Simulation summary

We ran HSE06 on r2SCAN geometries on a Zn atom (bonded to 4 O; 2.51 Å from the defect) at interstitial H (charge +1; as a hydroxyl; nearest metals Zn at 2.5 Å, In at 2.6 Å, In at 2.7 Å, In at 3.1 Å and Ga at 3.2 Å) in amorphous In-Ga-Zn oxide (In:Ga:Zn = 5:1:6) (remark: such values missed their lab check; a learned potential made the glass) and found that its nuclear quadrupole coupling constant C_Q of ⁶⁷Zn is 26.9 MHz.

When the capture of a free electron by vapor-phase BF3(NH3) with dissociation to BF3⁻ + NH3 is calculated with r2SCAN-D4//ωB97X-D3(BJ) (remark: not checked against measurements), the thermochemical threshold at 0 K is 1.25 eV.

We ran r2SCAN+rVV10 on a slab model of the orthorhombic Pbcn HfO2 (100) surface (free-standing, 6 cation layers) (indexed on a 4.9 × 5.7 × 5.2 Å cell, bare) (remark: not checked against measurements) and found that its mean interplanar spacing of cation planes 1 and 2 over both film surfaces, indexed from each surface inwards is 2.433 Å, its mean interplanar spacing of cation planes 2 and 3 over both film surfaces, indexed from each surface inwards is 2.454 Å and its mean interplanar spacing of cation planes 3 and 4 over both film surfaces, indexed from each surface inwards is 2.447 Å.

When the etch step (*O)3SnF + HF(g) + H2O(g) → (*O)2SnF2···*OH + H2O(g) (HF adding across the Sn-O back bond, with H2O as the proton's relay; Sn in place of the reacting Si atom) on single-silanol-terminated (101) surface of α-cristobalite SiO2 with a hydroxyl density of 4.9 nm⁻² (1.63 nm² cell) is calculated with r2SCAN+rVV10, the vacuum-referenced highest occupied eigenvalue of the slab prior to the step is -8.28 eV, the energy of the lowest unoccupied state of the initial slab, referenced to vacuum is -3.31 eV, the E_HOMO − E_vac of the slab (after the step, any gaseous product desorbed) is -8.37 eV and the vacuum-referenced energy of the slab's lowest unoccupied state after reaction and desorption of any volatile product is -3.53 eV.

We ran harmonic transition-state theory on r2SCAN+rVV10//rev-vdW-DF2 on SiFI2* -> SiFI* + I* on IrSi(011) with Si termination, in the b < a < c setting (remark: the same calculation in rev-vdW-DF2 missed its lab check on barriers; the saddle has no imaginary mode on a rigid slab) and found that its log10 kf(200 °C) in s⁻¹ is 11.0, its log10 kf(300 °C) in s⁻¹ is 11.2, its log10 kf(400 °C) in s⁻¹ is 11.4 and its base-10 logarithm of the per-site reverse rate constant in s⁻¹ at 300 °C and unit coverages is 4.7.

We ran ωB97X-D3(BJ) on gaseous SiHBr3 (name: tribromosilane) and found that its d(Si–H) is 1.467 Å, its distance from central Si to ligand Br is 2.189 Å, its Br-Si-Br bond angle is 110 degrees and its θ(Br–Si–H) is 109 degrees.

When As replacing In (As(In)) in ZnInGaO4 in R3m, rhombohedral (ordered model, charge +2, no free-carrier scattering, 1e20 defects/cm³, averaged over directions) is calculated with HSE06 (partly with r2SCAN force constants) + T-matrix and Boltzmann transport (remark: the same calculation in r2SCAN missed its lab check on dopants that give free carriers; the defect's scattering is probably a little low; the real, disordered material conducts heat much less well), the phonon heat conductivity at a temperature of 200 K is 35.4 W/(m·K), the phonon heat conductivity at a temperature of 400 K is 15.8 W/(m·K) and the phonon heat conductivity at a temperature of 600 K is 10.2 W/(m·K).

We ran ωB97M-V//ωB97X-D3(BJ) on the gas-phase dissociation CF3OH⁺ → CF3O + H⁺ (parent molecule: trifluoromethanol) (remark: not checked against measurements) and found that its energy change on dissociation at 0 K is 5.63 eV.